Calculations on triclinic C17H13NO3 (P-1, triclinic) with r2SCAN+rVV10 yield an electron density of states mass of 4.5 m_e, an effective density of conduction states at 300 K of 2.4e+20 per cm³, a distance to the next conduction band of 0.05 eV, a hole mass of 9.6 m_e, a hole density of states mass of 14 m_e and an effective density of valence states at 300 K of 1.3e+21 per cm³. Calculations on PtSnTe (P213) with r2SCAN yield an electron density of states mass of 1.8 m_e, an effective density of conduction states at 300 K of 6.1e+19 per cm³, a distance to the next conduction band of 0.00 eV, a hole mass of 0.23 m_e, a hole density of states mass of 1.5 m_e and an effective density of valence states at 300 K of 4.4e+19 per cm³. Calculations on monoclinic CuF2 (C2/m, monoclinic) with r2SCAN yield an electron density of states mass of 8.9 m_e, an effective density of conduction states at 300 K of 6.7e+20 per cm³, a distance to the next conduction band of its spin of 0.00 eV, a hole mass of 5.2 m_e, a hole density of states mass of 5.8 m_e and an effective density of valence states at 300 K of 3.5e+20 per cm³. With r2SCAN+rVV10, we obtain for Sr6Si2NH (P21/c) an electron density of states mass of 0.43 m_e, an effective density of conduction states at 300 K of 7.2e+18 per cm³, a distance to the next conduction band of 0.06 eV, a hole mass of 0.80 m_e, a hole density of states mass of 1.6 m_e and an effective density of valence states at 300 K of 5.2e+19 per cm³. Calculations on monoclinic Be3(AsO4)2·2H2O (C2/c, monoclinic) with r2SCAN yield an electron density of states mass of 0.55 m_e, an effective density of conduction states at 300 K of 1e+19 per cm³, a distance to the next conduction band of 1.13 eV, a hole mass of 3.9 m_e, a hole density of states mass of 4.0 m_e and an effective density of valence states at 300 K of 2e+20 per cm³. Calculations on Ba2UCmO6 (Fm-3m) with r2SCAN+U yield an electron density of states mass of 6.6 m_e, an effective density of conduction states at 300 K of 4.3e+20 per cm³, a distance to the next conduction band of its spin of 0.00 eV, a distance to the conduction bottom of the other spin of 0.22 eV, a hole mass of 45 m_e and a hole density of states mass of 30 m_e. Calculations on triclinic B2Ba2Fe2MgO18P4 (P1, triclinic) with r2SCAN+U yield an electron density of states mass of 16 m_e, an effective density of conduction states at 300 K of 1.7e+21 per cm³, a distance to the next conduction band of its spin of 0.49 eV, a distance to the conduction bottom of the other spin of 0.43 eV, a hole density of states mass of 13 m_e and an effective density of valence states at 300 K of 1.1e+21 per cm³. With r2SCAN+rVV10, we obtain for tetragonal Cl6Cs2NaPu (I4/m, tetragonal) an electron density of states mass of 16 m_e, an effective density of conduction states at 300 K of 1.6e+21 per cm³, a distance to the next conduction band of its spin of 0.00 eV, a distance to the conduction bottom of the other spin of 1.65 eV, a hole density of states mass of 25 m_e and an effective density of valence states at 300 K of 3e+21 per cm³. Calculations on rhombohedral CaIPSr (R3m, rhombohedral) with r2SCAN+rVV10 yield an electron density of states mass of 1.1 m_e, an effective density of conduction states at 300 K of 3e+19 per cm³, a distance to the next conduction band of 1.42 eV, a hole mass of 2.5 m_e, a hole density of states mass of 3.6 m_e and an effective density of valence states at 300 K of 1.7e+20 per cm³. With r2SCAN, we obtain for KTaV2O8 (Pnma) an electron density of states mass of 4.9 m_e, an effective density of conduction states at 300 K of 2.7e+20 per cm³, a distance to the next conduction band of 0.00 eV, a hole mass of 11 m_e, a hole density of states mass of 16 m_e and an effective density of valence states at 300 K of 1.6e+21 per cm³. With r2SCAN, we obtain for monoclinic K2O3Si (P21/c, monoclinic) an electron density of states mass of 0.51 m_e, an effective density of conduction states at 300 K of 9.2e+18 per cm³, a distance to the next conduction band of 0.56 eV, a hole density of states mass of 25 m_e, an effective density of valence states at 300 K of 3.2e+21 per cm³ and a distance to the next valence band of 0.00 eV. With r2SCAN+rVV10, we obtain for rhombohedral CdPb2S6U (R3, rhombohedral) an electron density of states mass of 33 m_e, an effective density of conduction states at 300 K of 4.7e+21 per cm³, a distance to the next conduction band of 0.21 eV, a hole mass of 3.6 m_e, a hole density of states mass of 12 m_e and an effective density of valence states at 300 K of 1e+21 per cm³. Calculations on tetragonal Mg4N5Pu (I4/m, tetragonal) with r2SCAN yield an electron density of states mass of 7.5 m_e, an effective density of conduction states at 300 K of 5.2e+20 per cm³, a distance to the next conduction band of its spin of 0.00 eV, a hole mass of 2.3 m_e, a hole density of states mass of 6.0 m_e and an effective density of valence states at 300 K of 3.7e+20 per cm³. With r2SCAN, we obtain for rhombohedral Al3F12KRb2 (R-3m, rhombohedral) an electron density of states mass of 0.54 m_e, an effective density of conduction states at 300 K of 9.9e+18 per cm³, a distance to the next conduction band of 2.52 eV, a hole mass of 18 m_e, a hole density of states mass of 35 m_e and an effective density of valence states at 300 K of 5.1e+21 per cm³. With r2SCAN, we obtain for monoclinic MoNa2O12Te4 (C2/c, monoclinic) an electron density of states mass of 5.2 m_e, an effective density of conduction states at 300 K of 3e+20 per cm³, a distance to the next conduction band of 0.00 eV, a hole mass of 3.1 m_e, a hole density of states mass of 5.9 m_e and an effective density of valence states at 300 K of 3.6e+20 per cm³. With r2SCAN+rVV10, we obtain for PbHoInBr6 (P-31c) an electron density of states mass of 1.8 m_e, an effective density of conduction states at 300 K of 6e+19 per cm³, a distance to the next conduction band of 0.00 eV, a hole mass of 1.7 m_e, a hole density of states mass of 2.0 m_e and an effective density of valence states at 300 K of 7.1e+19 per cm³.